Computed values

β-silicon nitride, O<sub>N</sub>–P<sub>Si</sub> complex, charge +1, spin 1/2, on the N site with 3 Si at a mean 1.73 Å, about Cs symmetry, nucleus: P with 3 N at 1.65 to 1.66 Å, part of the defect and with the most spin by r2SCAN on HSE06 geometries (remark: this charge is never the stable one; the isotropic part lacks core polarization) -> isotropic ³¹P hyperfine coupling constant 2104 MHz, ³¹P anisotropic hyperfine coupling constant b (A∥ = a + 2b) 171 MHz
indium phosphide, V<sub>In</sub>, charge -1, spin 1, about C2v symmetry, nucleus: P with 3 In at 2.52 to 2.53 Å, 3.99 Å from the atom with the most spin, mean of 2 alike by r2SCAN on HSE06 geometries (remark: a lower, rearranged state exists; the ground state is unsure; the isotropic part lacks core polarization) -> isotropic ³¹P hyperfine coupling constant 74.5 MHz, ³¹P anisotropic hyperfine coupling constant b (A∥ = a + 2b) 8.30 MHz
gallium phosphide, V<sub>Ga</sub>, charge -1, spin 1, about C3v symmetry, nucleus: P with 3 Ga at 2.34 to 2.36 Å, with the most spin, mean of 3 alike by HSE06 (remark: the isotropic part lacks core polarization) -> isotropic ³¹P hyperfine coupling constant 247 MHz, ³¹P anisotropic hyperfine coupling constant b (A∥ = a + 2b) 76.4 MHz
low quartz (silica), P<sub>Si</sub>–P<sub>Si</sub> complex, charge +1, spin 1/2, about C1 symmetry, nucleus: P with 4 O at 1.56 to 1.93 Å, part of the defect and with the most spin by DD-PBE0 on HSE06 geometries (remark: this charge is never the stable one; the isotropic part lacks core polarization) -> isotropic ³¹P hyperfine coupling constant 3772 MHz, ³¹P anisotropic hyperfine coupling constant b (A∥ = a + 2b) 166 MHz